First-principles data

crystal	system	functional	remark	tilt angle of the tails relative to the surface normal [degrees]
bare (111)-oriented silver surface	ordered monolayer of the alkyne C12H5F17 (R-C≡CH → RCC* + ½ H2, R = 1H,1H,2H,2H-perfluorodecyl), coverage 2.32 molecules nm⁻², 1 per surface cell	rev-vdW-DF2	this kind of calculation missed its lab check; such tilts were far too large	57
bare (111)-oriented iridium surface	ordered monolayer of the phosphonic acid C11H26NO3P (R-PO(OH)2 → RPO3H* + ½ H2, R = 11-aminoundecyl), coverage 5.24 molecules nm⁻², 1 per surface cell	rev-vdW-DF2	this kind of calculation missed its lab check; such tilts were far too large	29